First-principles data

| formula | symmetry | method | net magnetic moment μ [Bohr magnetons per atom] |
|---|---|---|---|
| Heusler ScCu2In | No. 225 | DFT (r2SCAN) | 0.00 |
| Al1 Mn2 Si2 Th1 | No. 65 | DFT (r2SCAN) | 0.00 |
| B4 Sn1 Ti3 | No. 187 | DFT (r2SCAN) | 0.00 |
| Al4 Ca4 H3 Si4 | No. 156 | DFT (r2SCAN) | 0.00 |